At the HSE06 ΔSCF on r2SCAN geometries level, an O atom (neighbours Ga at 1.86 Å (which has 4 O), Ga at 1.88 Å (4 O), Ga at 1.92 Å (4 O)) in amorphous 1:4:1 indium-gallium-zinc oxide (defect-free quenched configuration #2) (remark: not checked against measurements; a learned potential made the glass) shows a core-level O 1s binding-energy shift (relative to its element's mean in the defect-free film) of 0.47 eV.
According to PBEsol ΔSCF on r2SCAN geometries, a Zr substitutional on Si in quartz (silica) [P3$_{2}$21, trigonal] (charge 0, atom: O with 2 Si at 1.62 to 1.63 Å, 3.4 Å from the defect) (remark: such values missed their lab check) has a core-level O 1s binding-energy shift (relative to the perfect crystal) of 0.09 eV.
At the HSE06 ΔSCF on r2SCAN geometries level, a defect pair of interstitial H and an O-site vacancy in disilicon dinitride oxide (Si$_{2}$N$_{2}$O) [Cmc2$_{1}$, orthorhombic] (charge -1, atom: O with 2 Si at 1.62 to 1.64 Å, 3.4 Å from the defect) (remark: such values missed their lab check) shows a core-level O 1s binding-energy shift (relative to the perfect crystal) of -0.73 eV.
According to r2SCAN ΔSCF on HSE06 geometries, an O atom (bonded to 2 Si at 1.64 Å with an angle of 149°; 1.6 Å from the defect's centre; at the Si/SiO2 interface at the channel's lower face) at a Si dangling bond (backed by two Si and one O) (charge 0; spin moment 1 μB; 0.5 Å into the Si from the Si/SiO2 interface at the channel's lower face) in a stack of HfO$_{2}$ on SiO$_{2}$/Si(001) (remark: atoms' shifts narrowly missed their lab check; one small model of the interface; the mean of any spin-split line) has a core-level O 1s binding-energy shift (relative to the same atom without the defect) of -0.09 eV.